DFT results

MoBr3* dissociation to MoBr2* + Br* over the hexagonal MoSi2(10-11) surface with Si termination
functional: optB88-vdW//rev-vdW-DF2
remark: this method puts whole depositions too far uphill; the surface itself rearranges
energy of reaction with all species adsorbed separately: -0.42 eV